Simulation summary

Task: estimate the HSE06+TS (on r²SCAN+rVV10's structures) result for K2TaNiAs2 (P-4m2, no. 115) (scheme: MBD-FI, parts: layers) (remark: unreliable with an alkali metal).
Answer: exfoliation energy in HSE06+TS 75.1 meV/Å²

Task: estimate the r2SCAN meta-GGA result for LiYF4 (I-43d, no. 220).
Answer: net magnetic moment 0.00 μB/atom

Q: What does r2SCAN meta-GGA give for Rb15Ag8Tb8CuCl48 (R3m, no. 160)?
A: The density is 3.55 g/cm³ and the energy above competing phases is 33 meV/atom.

Q: What does r²SCAN0 give for Cs8Na4La4H8OF14 (Pmm2)?
A: The computed band gap is 4.83 eV.